Simulation summary

| Compound | Case | Theory | Remark | r(Ni···C) of the scissile bond in the transition structure [Å] | Absolute value of the transition-state imaginary frequency, frozen slab [cm⁻¹] | net Bader charge on the adsorbate in the activated complex [e] | Change in forward activation energy on including zero-point energy [eV] |
|---|---|---|---|---|---|---|---|
| reaction NiCp2* → Ni(Cp)* + (Cp)* on Ni/Si-terminated NiSi(111) precovered with 5.2 CH3 per nm² | slab area 1.54 × 10⁻¹⁴ cm² per cell | rev-vdW-DF2 | a lower path, on which other bonds change too, may exist; DFT didn't follow the whole path; the saddle is mainly another motion than the bond's breaking | 2.21 | 84 | -1.17 | -0.10 |